DFT results

HSE gives Mg on Ga's site in GaAlO3 (R32) (remark: further charges may be stable) an E_ZPL (electron capture, initial charge 0) of 5.39 eV, an E_rel (e⁻ capture at q = 0) of 1.38 eV, an avg. phonon energy (e⁻ capture at q = 0) of 67 meV, a lower limit on the Huang–Rhys factor for electron capture by a center of charge 0 of 20.6, a classical nonradiative multiphonon (NMP) barrier for electron capture in charge state 0 of 2.91 eV and a PL peak position for radiative electron capture by the 0 charge state of 4.01 eV.

DD-RSH-CAM predicts that K on Ba's site in BaZn2O3 (Immm) (remark: further charges may be stable) has a (−/+) CTL above the VBM of 0.47 eV and a (−/+) CTL below the CBM of 3.94 eV.